DFT results

Formula & System & Theory & Remark & Segregation energy referenced to an interstitial site in bulk WSi2 (negative values favor segregation) [eV] \\
\hline
(103)[010] symmetric tilt GB of C11b WSi2 with an interstitial O solute & most stable interstitial site, one solute atom per 1.00 nm² & r2SCAN meta-GGA & not checked against measurements & -1.55 \\